{"compound": "amorphous InGaZnO4", "system": "O atom (bonded to 1 In and 2 Ga; 2.56 Å from the defect) at an O vacancy holding one H (charge +1; as H on metal; the missing O was bonded to 3 In and 1 Ga; nearest metals In at 2.2 Å, Ga at 2.3 Å, In at 2.3 Å, In at 2.7 Å and Ga at 3.6 Å)", "method": "r2SCAN", "remark": "such values missed their lab check; a learned potential made the glass", "¹⁷O quadrupolar coupling constant C_Q [MHz]": 5.22, "electric field gradient asymmetry parameter": 0.69}
{"compound": "hydroxylated m-ZrO2(-111) surface (4.5 bridging OH/nm²)", "system": "reaction O-H* + SiMe3(NMe2) → O-SiMe3* + HNMe2 (SiMe3(NMe2) = (dimethylamino)trimethylsilane), 1.33 nm² surface unit cell", "method": "HSE06-D3(BJ)//r2SCAN+rVV10", "remark": "not checked against measurements", "energy of the adsorbed products relative to the separated reactants [eV]": -1.71, "overall energy change of reaction from isolated reactants to isolated products [eV]": -1.19, "energy cost of desorbing the volatile by-product [eV]": 0.52}
{"compound": "Ga-alloyed W(110), with a top-layer Ga fraction of 0.25", "method": "PBEsol", "remark": "the added element's arrangement is assumed", "electron work function [eV]": 4.77}
{"compound": "La–Si co-doped polar o-phase Hf0.5Zr0.5O2 (Pca2_1) with La on 6.25% and Si on 3.12% of cation sites, compensated by vacancies on 1.56% of O sites", "system": "fully relaxed, single Zr15Hf14La2SiO63 SQS", "method": "LDA", "remark": "not checked against measurements", "Hill-averaged bulk modulus [GPa]": 205, "VRH shear modulus [GPa]": 93}
{"compound": "unsupported (110) slab of rutile TiO2 (space group P42/mnm) containing 4 cation layers", "system": "after in-plane lattice relaxation, areas referred to the as-cut slab, bare surfaces", "method": "HSE06 on r2SCAN+rVV10 geometries", "remark": "not checked against measurements", "specific surface energy (mean of both faces) [J m-2]": 0.46, "abs. face-to-face vacuum-level offset [eV]": 0.00}
{"compound": "InP", "system": "Ni replacing In (Ni_In), each chemical potential set to the energy per atom of the pure element", "method": "rev-vdW-DF2 with HSE06 band edges", "remark": "not checked against measurements", "defect formation enthalpy with the Fermi energy at midgap [eV]": 1.35, "defect charge state q (EF at midgap) [e]": -1}
{"compound": "CH2 on θ = 0.25 ML O (fcc hollows, 2×2) on Ir(111)", "system": "adsorbed without dissociation, 0.98/nm²", "method": "rev-vdW-DF2", "remark": "not checked against measurements; partly dissociated, with a bond stretched by over 18%; at best metastable, as a reacted form is lower in r2SCAN+rVV10", "E_ads (negative for stable adsorption) [eV]": -4.21}
{"compound": "α-cristobalite SiO2(101) surface with 4.9 single silanols/nm²", "system": "etch step (*O)SiF3 + MeOH(g) → *OH + SiF3(OCH3)(g) (MeOH breaking the last Si-O back bond; once the site has reacted with 2 HF), 1.63 nm² supercell", "method": "r2SCAN+rVV10", "highest occupied orbital energy of the initial slab on the absolute vacuum scale [eV]": -8.26, "slab LUMO energy vs. vacuum before the reaction step [eV]": -1.62, "highest occupied energy level of the slab relative to vacuum after the reaction step and removal of any gaseous product [eV]": -7.96, "lowest unoccupied orbital energy ε_LUMO of the slab relative to E_vac (post-step, any volatile product removed) [eV]": -1.47}
{"compound": "an O vacancy with added N near the interface of amorphous Al2O3 on amorphous InGaZnO4", "system": "5.1 Å into the amorphous Al2O3 from interface 2", "method": "TASK", "remark": "one site in one model; shallow levels aren't counted; includes a wider rearrangement of the stack", "stable defect charge at EF − EV = 0, with EV that of a-InGaZnO4 [e]": 4, "stable defect charge for the Fermi level at the bottom of the conduction band of amorphous InGaZnO4 [e]": -1}
{"compound": "gaseous VO(OH)", "system": "name: hydroxooxovanadium", "method": "r2SCAN-D4//ωB97X-D3(BJ)", "remark": "the singlet is spin-contaminated, so the true gap is probably about twice this", "E(singlet) − E(triplet) [eV]": 0.19}
{"compound": "hexagonal La2O3", "space_group": "P-3m1", "system": "C replacing O (C_O), charge -1, spin 1/2, on the O site with 6 La at a mean 2.73 Å, about D3d symmetry, nucleus: O with 4 La at 2.35 to 2.39 Å, 3.2 Å from the atom with the most spin, mean of 6 alike", "method": "r2SCAN on HSE06 geometries", "remark": "in a test radical the isotropic part was over 25% off the all-electron value", "¹⁷O Fermi contact term [MHz]": -1.04, "¹⁷O anisotropic hfi parameter (A∥ − a)/2 [MHz]": -1.06}
{"compound": "vacuum-separated HfO2 (001) slab containing 6 cation planes and constructed from the non-centrosymmetric orthorhombic structure (space group Pca2_1)", "system": "biaxially strained by -1.5%, bare surfaces, polar axis [001], surface polarity assigned as cut", "method": "r2SCAN+rVV10", "remark": "not checked against measurements; the film left that phase as it relaxed, and what it became depends on the search", "cation-plane spacing d(1–2), numbered inwards from the face at the positive end of the polarisation [Å]": 2.676, "cation-plane spacing d(2–3), numbered inwards from the face at the positive end of the polarisation [Å]": 2.669, "cation-plane spacing d(3–4), numbered inwards from the face at the positive end of the polarisation [Å]": 2.663, "cation-plane spacing d(4–5), numbered inwards from the face at the positive end of the polarisation [Å]": 2.669, "cation-plane spacing d(5–6), numbered inwards from the face at the positive end of the polarisation [Å]": 2.676}
{"compound": "GaP", "system": "Ga vacancy (V_Ga), charge -1, spin 1, about C3v symmetry, nucleus: Ga with 4 P at 2.36 to 2.37 Å, 4.58 Å from the atom with the most spin, mean of 6 alike", "method": "DD-PBE0 on HSE06 geometries", "local spin population from Voronoi analysis [electrons]": -0.001}
{"compound": "amorphous In-Ga-Zn oxide (In:Ga:Zn = 2:2:1)", "system": "In atom (bonded to 6 O; to 5 O without the defect; 3.05 Å from the defect) at interstitial H (charge -1; as a hydroxyl; nearest metals In at 2.6 Å, In at 2.8 Å, In at 2.9 Å, Ga at 3.0 Å and In at 3.1 Å)", "method": "HSE06 on r2SCAN geometries", "remark": "such values missed their lab check, which had only other elements; a learned potential made the glass; the structure isn't a minimum in HSE06; metals trap two of the electrons, and in HSE06 such forms are almost never as stable as charge +1; includes a lasting rearrangement of the glass", "quadrupole coupling constant C_Q of ¹¹⁵In [MHz]": -339}
{"compound": "MgO", "system": "interstitial Al (Al_i), each chemical potential set to the energy per atom of the pure element", "method": "r2SCAN with HSE06 band edges", "remark": "a lower state may be missing; an unsure finite-size correction; not checked against measurements", "defect formation enthalpy with the Fermi energy at midgap [eV]": 5.77, "defect charge state q (EF at midgap) [e]": 3}
{"compound": "the reaction Al(EtCp)Cl* → Al(EtCp)* + Cl* on Al/Ir-terminated IrAl(110)", "method": "RPBE//rev-vdW-DF2", "energy barrier for the surface reaction from the adsorbed initial state [eV]": 1.52}